Computed values

Formula; Symmetry; measured; Method; Formation energy [eV per atom]
spinel CdFe₂O₄; Fd3̄m, No. 227; formation enthalpy -1065 kJ/mol (298 K); r2SCAN+U; -1.58